DFT results

compound & symmetry & functional & result \\
\hline
BiGa3(BO3)4 & R32 & HSE06 hybrid DFT & theoretical direct band gap 5.60 eV; theoretical band-gap energy (incl. SOC) 4.37 eV; theoretical direct band gap with SOC 4.42 eV \\
KBSe3 & Cc & HSE06 hybrid DFT & theoretical direct band gap 2.49 eV; theoretical band-gap energy (incl. SOC) 2.29 eV \\
RbCe2S6 & Immm & r²SCAN+rVV10 & total magnetic moment per atom 0.1 Bohr magnetons per atom \\
Li4ThSe4 & C2/m & r2SCAN meta-GGA & electron density-of-states effective mass 2.4 m_e; effective density of states at the conduction band edge at 300 K 9.1e+19 per cm³; splitting between the lowest and second-lowest conduction bands 0.64 eV; hole effective mass 1.3 m_e; hole DOS mass mdh 4.6 m_e; VB effective density of states at 300 K 2.5e+20 per cm³ \\
ScCoC & C2/m & r2SCAN meta-GGA & real part of the dielectric constant at a wavelength of 633 nm 0.36; ε2 at 633 nm 20 \\
NbMnSb & F-43m & r2SCAN meta-GGA & shortest Mn–Sb bond length 2.63 angstrom; shortest Nb–Mn bond length 2.63 angstrom \\
CaCoIn4 & Cmcm & r2SCAN meta-GGA & Ca 3d projected DOS at the Fermi level (states/eV per Ca atom) 0.30; Co 3d projected DOS at the Fermi level (states/eV per Co atom) 0.86; In 5s projected DOS at the Fermi level (states/eV per In atom) 0.057; In 5p projected DOS at the Fermi level (states/eV per In atom) 0.29 \\
La2Pd3P4 & P-4m2 & r2SCAN meta-GGA & mean ε2 over 800–2500 nm (interband only, no Drude term) 17 \\
Y3Ru2Ag & P4/mmm & r2SCAN meta-GGA & shortest Y–Ru bond length 2.89 angstrom; shortest Y–Ag bond length 3.17 angstrom \\
NaMgBr3 & P-6c2 & r²SCAN+rVV10 & energy above the convex hull 60 meV/atom; cohesive energy (E_coh) 3.16 eV atom⁻¹; D_calc 3.55 g/cc \\
Mg2Mn3O8 & R-3m & r²SCAN+U & mean atomic spin moment of manganese including its induced spin density 3 Bohr magnetons \\
C15H15FN4O2S2 & P-1 & r²SCAN+rVV10 & hole mass mh at 19 degrees from [1−1−1] 40 m_e \\
CaMnSb3 & Pbcm & r2SCAN meta-GGA & modulus of the Mn atomic spin moment with SO coupling 3.80 Bohr magnetons \\
LiBa2Si3 & Fddd & r²SCAN + spin-orbit coupling & spin splitting of the valence band 0.00 meV; spin-splitting parameter α of the valence band 0.00 eV Å; spin splitting of the conduction band 0.00 meV; spin-splitting coefficient α for conduction electrons 0.00 eV Å \\
Mg2IrIn3 & P63/mmc & r2SCAN meta-GGA & magnesium electric field gradient (Vzz) 0.05 ×10²¹ V/m²; Mg quadrupolar asymmetry parameter ηQ 0.00; Mg quadrupolar coupling magnitude 0.238 MHz; maximum magnesium nuclear quadrupole resonance (NQR) frequency 0.071 MHz; indium electric field gradient (Vzz) -13.3 ×10²¹ V/m²; In quadrupolar asymmetry parameter ηQ 0.86 \\
Li2FeV(PO4)2 & P21/m & r²SCAN+U & mean net atomic charge of Li from Bader analysis 0.91 e; mean net atomic charge of Fe from Bader analysis 1.53 e; mean net atomic charge of V from Bader analysis 1.58 e; mean net atomic charge of P from Bader analysis 3.86 e; mean net atomic charge of O from Bader analysis -1.58 e \\
Cm(NO3)(OH)2 & P21 & r²SCAN+rVV10 shifted to the HSE06 gap & photon energy at which the direct absorption coefficient reaches 1 μm⁻¹ 5.00 eV; theoretical absorption onset relative to the band gap 0.08 eV; photon energy at which the direct absorption coefficient reaches 10 μm⁻¹ 5.42 eV; coefficient of direct absorption for 589 nm light 0.00 per μm; maximum theoretical PV efficiency for a 0.5-micrometer-thick absorber (direct absorption only) 0.0 % \\
VFe3Pt12 & P4/mmm & r2SCAN meta-GGA & volume magnetization μ0M 0.30 T; electron spin polarisation at εF 3 % \\
Fe2NiPd & I4/mmm & r2SCAN meta-GGA & formation energy -0.1 eV atom⁻¹ \\
BaTe2F10 & C2/c & r²SCAN+rVV10 & bulk modulus B0 35 GPa \\
Mg3Sb & Pm-3m & r2SCAN meta-GGA & theoretical VBM–CBM gap 0.0 eV \\
Cr2Al & P-3m1 & r2SCAN meta-GGA & total magnetic moment per atom 0.0 Bohr magnetons per atom \\
RbTlNbBr6 & C2/c & r²SCAN+rVV10 & mean atomic spin moment of niobium including its induced spin density 1 Bohr magnetons \\
Y2CuAgSn2 & Pm & r2SCAN meta-GGA & formation energy -0.6 eV atom⁻¹ \\
CsB9H14 & P-1 & r2SCAN meta-GGA & me* 3.70 m_e \\
UNiRuPt & Pmmm & r2SCAN meta-GGA & 6d-projected electron count per U site in the occupied bands 3.2; centroid of the occupied U 6d PDOS (EF = 0) -3.78 eV; 5f-projected electron count per U site in the occupied bands 2.8; centroid of the occupied U 5f PDOS (EF = 0) -1.84 eV; 3d-projected electron count per Ni site in the occupied bands 8.8; centroid of the occupied Ni 3d PDOS (EF = 0) -1.88 eV \\
KNaAl2O(AsO4)2 & Pnma & r2SCAN meta-GGA & C11 166 GPa; C12 58.9 GPa; C13 30.8 GPa; C22 207 GPa; C23 27.3 GPa; C33 87.0 GPa \\
MnPd6Ga2 & C2/m & r2SCAN meta-GGA & formation energy -0.5 eV atom⁻¹ \\
Nb(AsF6)F4 & P-1 & r²SCAN+rVV10 & theoretical VBM–CBM gap 5.4 eV \\
Tl2CuAuSe4 & I-4 & r²SCAN+rVV10 & C_abs/V of a small sphere in water (400–700 nm) 17 μm²/μm³; C_abs/V of a small sphere in water (700–1350 nm) 7.5 μm²/μm³ \\
Mg5Ir2 & P63/mmc & r2SCAN meta-GGA & reflectivity for light of wavelength 450 nm 53 %; reflectivity for light of wavelength 550 nm 53 %; reflectivity for light of wavelength 633 nm 57 %; reflectivity for light of wavelength 650 nm 58 % \\
CsCmTe2 & R-3m & r²SCAN+rVV10 & Cm–Te nearest-neighbor distance 3.15 angstrom; shortest Cs–Te bond length 3.79 angstrom \\